Simulation summary

EV93 run on CdF6He2Sn in Fm-3m finished: electron effective mass = 0.50 m_e
AM05 run on Cd3GaIn2P3Se3 in Cm finished: formation energy = -0.4 eV/atom
HSE06 run on AgAl2IS3 in Cm finished: calculated band gap = 2.9 eV
SCAN+rVV10 run on HfInMg2Rh4 in P4/mmm finished: formation energy = -0.8 eV/atom
DD-r2SCANH run on InMgRhTi in F-43m, lattice fixed to that of MgTiRhAl finished: calculated smallest direct gap = 1.682 eV
MACE-MPA-0 (machine-learned potential) run on NiSi2YZn in I-4m2 finished: lowest optical phonon at the zone centre (negative if imaginary) = 87.17 cm⁻¹
BEEF-vdW run on Ge5SSe4 in I4/mmm finished: calculated band gap = 0.2 eV
PBEsol run on C2NbTaW2 in Pm finished: formation energy = -0.4 eV/atom
PBEsol run on Pb3Sn2SeTe4 in I4mm, +1.2% uniaxial strain along [100] finished: lowest optical phonon at the zone centre (negative if imaginary) = -27.26 cm⁻¹
PBEsol+DMFT run on ZrPdAg in I4mm finished: largest lasting moment of a d shell in the paramagnet = 0.016 μB, largest instantaneous moment of a d shell = 0.776 μB, mass enhancement of the quasiparticles = 1.005
r2SCAN run on Cs2TaOBr4Cl in I4mm (remark: doubtful) finished: electron effective mass = 1.32 m_e
HSE06 run on Ba2LuPO6 in Fm-3m, on the lattice of Ba2LuSbO6 finished: calculated smallest direct gap = 4.424 eV